First-principles data

When Ga-site Pt in wurtzite gallium nitride (charge -1, spin 1, about C3v symmetry, nucleus: Ga with 4 N at 1.93 to 1.95 Å, 6.38 Å from the atom with the most spin, mean of 6 alike) is calculated with r2SCAN on HSE06 geometries (remark: the sign means little, as η is near 1), the quadrupole coupling eQVzz/h of ⁶⁹Ga is 3.39 MHz.
When a Si–Li defect pair (Si$_\text{Ga}$–Li$_\text{Ga}$) in monoclinic gallium oxide (charge +1, spin 1, on the Ga site with 4 O at a mean 1.84 Å and the Ga site with 4 O at a mean 1.84 Å, about C1 symmetry, nucleus: Ga with 4 O at 1.82 to 1.90 Å, 3.52 Å from the atom with the most spin) is calculated with DD-PBE0 on HSE06 geometries, the quadrupole coupling eQVzz/h of ⁶⁹Ga is -24.5 MHz and the net spin on the atom (in its Voronoi cell) is -0.006 electrons.